{"formula": "inward diffusion of F at the Al-terminated γ-TiAl(110) surface", "case": "indices of the four-atom cell, the most weakly bound atom of an adsorbed layer of 10.2 F atoms/nm² (7 per cell), with the others left on the surface, from its most stable site up to 2.15 Å deep to that 2.15 to 5 Å deep", "xc": "RPBE on rescaled rev-vdW-DF2 geometries", "remark": "not checked against measurements; metastable, as a structure with another adatom moved lies lower; a whole plane shifted sideways, so it may depend on the slab's size; not the effective barrier, as the route passes a lower minimum that would trap the atom", "energy of the saddle point relative to the starting site (without zero-point energy) [eV]": 0.34}
{"formula": "outward sulfur transport at the TiSi2(111) surface (C54 phase, Si termination)", "case": "axes a < b < c, 1.5 S atoms/nm², from its most stable site 2.15 to 4.3 Å deep to that up to 2.15 Å deep", "xc": "BEEF-vdW on rescaled rev-vdW-DF2 geometries", "remark": "not checked against measurements; the clean surface is partly reconstructed; metastable, as a structure with a displaced host atom lies over 1 eV lower; the saddle leads to a state with a displaced host atom; not the effective barrier, as the route passes a lower minimum that would trap the atom", "energy of the saddle point relative to the starting site (without zero-point energy) [eV]": 0.08}